optB86b-vdW run on Pd4Si (space group P4/nbm) finished: calculated bandgap = 0.0 eV
rMS-RPBEl run on PbSbO2I, (110) film, about 11 Å thick (on the ordered crystal's own axes), with Br for the outermost I finished: calculated bandgap = 2.6 eV
WC run on monoclinic MgP4 (space group P21/c, #14) finished: calculated bandgap = 0.4 eV
DFT-HSE06 run on tetragonal V6Ga2C (101) surface (space group I4/mmm, #139), 17.6 Å film finished: calculated bandgap = 0.0 eV